Computed values

Formula; Space group; Method; Volume [Å³ per atom]
Zr6CAs; #148; LDA; 19